formula, case, method, remark, ΔEB(Ta 4f7/2) relative to the substrate line [eV], initial-state term of ΔEB(Ta 4f7/2) relative to the substrate line [eV], Ta 4f7/2 final-state shift vs. the substrate line [eV]
"bare cubic TaN(100), distorted", "surface Ta atom (bonded to 5 N, and to S of the adsorbate; 0.6 Å below the adsorbate-free surface's top heavy atom) beside reacted SF6 (split into F2S (on Ta) and 4 × F (on Ta)), coverage 0.65 per nm²", r²SCAN ΔSCF on r²SCAN+rVV10 geometries, "its lab check passed, but had no case like this; the thin slab distorts; the surface is metastable, as it has a lower form; the slab is probably too thin, so it may be 0.4 eV off; other products may be lower", -0.34, -0.46, 0.12